rhombohedral MgGePAs in R3m, #160 by DFT (PBE) => volume 24.5 Å³ per atom